{"compound": "PtCu2.25Fe0.75", "space_group": "Pm-3m", "system": "random alloy", "method": "DFT (r2SCAN)", "average magnitude of the local Pt spin moment (atomic spheres) [Bohr magnetons]": 0.20, "average magnitude of the local Fe spin moment (atomic spheres) [Bohr magnetons]": 3.23, "average magnitude of the local Cu spin moment (atomic spheres) [Bohr magnetons]": 0.05}
{"compound": "Y1.5Ca0.5Ru2O7", "space_group": "Fd-3m", "system": "configurationally random alloy", "method": "DFT (r2SCAN)", "average magnitude of the local Ru spin moment (atomic spheres) [Bohr magnetons]": 1.23}
{"compound": "Ti0.25Ta0.75Fe2", "space_group": "P63/mmc", "system": "configurationally random alloy", "method": "DFT (r2SCAN)", "average magnitude of the local Ta spin moment (atomic spheres) [Bohr magnetons]": 0.33, "average magnitude of the local Ti spin moment (atomic spheres) [Bohr magnetons]": 0.89, "average magnitude of the local Fe spin moment (atomic spheres) [Bohr magnetons]": 2.47}
{"compound": "Cu2Hg0.5Mn0.5GeS4", "space_group": "Pmn21", "system": "configurationally random alloy", "method": "DFT (r2SCAN)", "average magnitude of the local Mn spin moment (atomic spheres) [Bohr magnetons]": 4.18}
{"compound": "Mo0.85Pt0.15S2", "space_group": "R3m", "system": "configurationally random alloy", "method": "r²SCAN+rVV10", "average magnitude of the local Mo spin moment (atomic spheres) [Bohr magnetons]": 0.10}
{"compound": "Ni0.25Mn0.75WO4", "space_group": "P2/c", "system": "configurationally random alloy", "method": "r²SCAN+U", "average magnitude of the local Mn spin moment (atomic spheres) [Bohr magnetons]": 4.16, "average magnitude of the local Ni spin moment (atomic spheres) [Bohr magnetons]": 1.72}
{"compound": "Ni1.5Fe0.5GeO4", "space_group": "Fd-3m", "system": "configurationally random alloy", "method": "r²SCAN+U", "average magnitude of the local Fe spin moment (atomic spheres) [Bohr magnetons]": 3.47, "average magnitude of the local Ni spin moment (atomic spheres) [Bohr magnetons]": 1.70, "average magnitude of the local O spin moment (atomic spheres) [Bohr magnetons]": 0.07}
{"compound": "V3SeTe3", "space_group": "C2/m", "system": "random alloy", "method": "DFT (r2SCAN)", "average magnitude of the local V spin moment (atomic spheres) [Bohr magnetons]": 2.06}
{"compound": "Al0.625Ti0.375N", "space_group": "P63mc", "system": "configurationally random alloy", "method": "DFT (r2SCAN)", "average magnitude of the local Ti spin moment (atomic spheres) [Bohr magnetons]": 0.20}
{"compound": "Mn0.5Fe0.5Sn2", "space_group": "I4/mcm", "system": "configurationally random alloy", "method": "DFT (r2SCAN)", "average magnitude of the local Fe spin moment (atomic spheres) [Bohr magnetons]": 2.59, "average magnitude of the local Mn spin moment (atomic spheres) [Bohr magnetons]": 3.49}
{"compound": "BiFe0.75Al0.25O3", "space_group": "R3c", "system": "configurationally random alloy", "method": "r²SCAN+U", "average magnitude of the local Fe spin moment (atomic spheres) [Bohr magnetons]": 3.89, "average magnitude of the local O spin moment (atomic spheres) [Bohr magnetons]": 0.06}
{"compound": "V3Si0.75Sn0.25", "space_group": "Pm-3n", "system": "configurationally random alloy", "method": "DFT (r2SCAN)", "average magnitude of the local V spin moment (atomic spheres) [Bohr magnetons]": 0.10}
{"compound": "GdTa0.25Nb0.75O4", "space_group": "C2/c", "system": "random alloy", "method": "DFT (r2SCAN)", "average magnitude of the local Gd spin moment (atomic spheres) [Bohr magnetons]": 6.88}
{"compound": "Bi1.5V0.5Te3", "space_group": "R-3m", "system": "configurationally random alloy", "method": "r²SCAN+rVV10", "average magnitude of the local V spin moment (atomic spheres) [Bohr magnetons]": 2.23, "average magnitude of the local Te spin moment (atomic spheres) [Bohr magnetons]": 0.07}
{"compound": "Ta2V0.083Mg0.917O6", "space_group": "P42/mnm", "system": "configurationally random alloy", "method": "r²SCAN+U", "average magnitude of the local V spin moment (atomic spheres) [Bohr magnetons]": 2.12}
{"compound": "Gd2Sn1.5Ru0.5O7", "space_group": "Fd-3m", "system": "configurationally random alloy", "method": "DFT (r2SCAN)", "average magnitude of the local Gd spin moment (atomic spheres) [Bohr magnetons]": 6.85, "average magnitude of the local Ru spin moment (atomic spheres) [Bohr magnetons]": 1.23}
{"compound": "Ir0.746Co0.254", "space_group": "Fm-3m", "system": "configurationally random alloy", "method": "DFT (r2SCAN)", "average magnitude of the local Ir spin moment (atomic spheres) [Bohr magnetons]": 0.13, "average magnitude of the local Co spin moment (atomic spheres) [Bohr magnetons]": 1.98}
{"compound": "Cr1.5V1.5Ge", "space_group": "Pm-3n", "system": "random alloy", "method": "DFT (r2SCAN)", "average magnitude of the local V spin moment (atomic spheres) [Bohr magnetons]": 0.29, "average magnitude of the local Cr spin moment (atomic spheres) [Bohr magnetons]": 1.19}
{"compound": "Ti5Se2Te2", "space_group": "I4/m", "system": "random alloy", "method": "DFT (r2SCAN)", "average magnitude of the local Ti spin moment (atomic spheres) [Bohr magnetons]": 0.75}
{"compound": "Se0.75Fe0.25O2", "space_group": "P42/mbc", "system": "configurationally random alloy", "method": "r²SCAN+rVV10", "remark": "The cell didn't keep the structure that is given, since its atoms moved up to 1.6 Å from their sites, the atoms of one kind of site moved 0.96 Å together and it was strained by 8%, so its values are those of a distorted form", "average magnitude of the local Fe spin moment (atomic spheres) [Bohr magnetons]": 2.83}
{"compound": "Ta3.75V1.25Ge3", "space_group": "I4/mcm", "system": "configurationally random alloy", "method": "DFT (r2SCAN)", "average magnitude of the local V spin moment (atomic spheres) [Bohr magnetons]": 0.55}
{"compound": "V0.75Fe1.25O3", "space_group": "R-3c", "system": "configurationally random alloy", "method": "r²SCAN+U", "average magnitude of the local V spin moment (atomic spheres) [Bohr magnetons]": 1.41, "average magnitude of the local Fe spin moment (atomic spheres) [Bohr magnetons]": 3.87, "average magnitude of the local O spin moment (atomic spheres) [Bohr magnetons]": 0.09}